| Compound | Case | Functional | Remark | Shift of the vacuum level from the unmodified surface (against the potential deep in the slab) [eV] |
|---|---|---|---|---|
| amorphous HfO2 with 6.7 OH/nm² after adsorption of 1.7 HCl/nm² | 1.20 nm² cell | rev-vdW-DF2//r2SCAN+rVV10 | one patch of a glass that a learned potential made | 0.50 |